DFT results

We ran r²SCAN on BAs in F-43m, No. 216 ([210] tensile deformation with full transverse and shear relaxation) and found that its d(B–As) of the most stretched bond at tensile strain ε = 27.5% is 2.397 Å.